{"compound": "α-GeTe", "space_group": "R3m", "method": "MN12-SX", "calculated lowest direct bandgap [eV]": 1.716}
{"compound": "AlZn2PN4", "space_group": "I-4", "method": "r2SCAN", "calculated lowest direct bandgap [eV]": 4.031}